Computed values

Crystal  Symmetry  System  Method  Remark  Axial ⁹¹Zr hyperfine coupling b (A∥ = a + 2b) [MHz]
monoclinic zirconium(IV) oxide  #14  S_O, charge -1, spin 1/2, on the O site with 3 Zr at a mean 2.09 Å, about C1 symmetry, nucleus: Zr with 7 O at 2.07 to 2.28 Å, 3.17 Å from the atom with the most spin  PBEsol on HSE06 geometries  hardly checked against measurements for such a metal; the orbital term is left out, and may be large; the isotropic part lacks core polarization  -6.18